Simulation summary

According to PBEsol+DMFT, AuCoSe₂ in P6₃/mmc (in the AuCoS₂ lattice) has a largest screened d-shell local moment in the paramagnetic phase of 0.058 μB, a maximum equal-time d-shell moment of 1.253 μB and a mass enhancement m*/m of 1.133.

At the r²SCAN level, rhombohedral Bi in R3̄m shows an average DOS within approximately ±0.2 eV of the Fermi level of 0.070 states/eV per atom.

According to r²SCAN, ordered SrS₀.₅Se₀.₅ in P4/mmm ((110)-plane biaxial strain: -0.75%) has a strain energy per atom of 1.452 meV atom⁻¹ and a mean in-plane normal stress in the tension-positive convention of -0.970 GPa.

According to rVV10, Cl₂F₂Ta in P2/c (under 4.5 GPa) has an average DOS within approximately ±0.2 eV of the Fermi level of 0.455 states/eV per atom.

At the GGA-PBEsol level, Cu₂MgSiTe₄ in I4̄2m (remark: doubtful) shows a direction-averaged optical dielectric constant of 11.40 and an isotropically averaged refractive index n(λ → ∞) of 3.376.

At the GGA-PBEsol level, CdHgS2 in P3m1 (+1.2% biaxial strain in the (0001) plane) shows a computed electronic band gap of 0.15 eV.

At the LDA (VWN) level, ordered Ba₀.₅Ca₀.₅F in R3̄m (uniaxial ε_[112̄0] = +1.6%, ε_⊥ = 0) shows a computed electronic band gap of 0.00 eV.

According to HSE, CGe₂Si₂Zr in Imm2 has an atomic volume of 18.7 Å³ per atom.

At the HISS level, HfInPd₂ in P4/mmm (remark: without LO-TO splitting) shows a highest Γ-point phonon frequency of 166 cm-1.

At the HSE12+SOC level, AgCa₆Pt in Amm2 (+1.5% strain applied along the [010] axis) shows an atomic volume of 33.5 Å³ per atom.

According to r²SCAN, BaIrRhSi₂ in I4̄m2 has a phonon-limited in-plane resistivity ρ_ab at 300 K of 24.57 μΩ cm, a phonon-limited resistivity along the c axis at 300 K of 10.76 μΩ cm, a λ of 0.154 and a conduction-electron mean free path at 300 K of 17.88 nm.

At the GGA-PBEsol level, SnPb3SSe3 in Pmm2 shows an atomic volume of 27.4 Å³ per atom.

At the r²SCAN level, MnAlSi in I4/mmm (on the lattice of MnGaSi) (remark: without LO-TO splitting) shows a highest Γ-point phonon frequency of 501 cm-1.

According to GGA-PBEsol, IrNiSc₂ in Cmmm has an average DOS within approximately ±0.4 eV of the Fermi level of 0.543 states/eV per atom and a highest Γ-point phonon frequency of the simulation cell of 331.8 cm-1.

According to GGA-PBEsol, ordered Mg₀.₆Zn₀.₄O in R3̄m ((0001)-plane biaxial strain: +0.8%) has an atomic volume of 9.6 Å³ per atom.

At the r²SCAN level, Zr3HfSi4 in Pm shows a mean Hf-site bond distance (CN = 7) of 2.771 Å.